reaction Ir(CH2CHCHCH2)(Cp)* → Ir(CH2CHCCH2)(Cp)* + H* on Ir(211) by r2SCAN+rVV10//rev-vdW-DF2 (remark: the same calculation in rev-vdW-DF2 missed its lab check; the barrier may be too low, as DFT didn't follow the whole path; DFT didn't follow the whole path) -> forward activation barrier from the adsorbed reactant 0.33 eV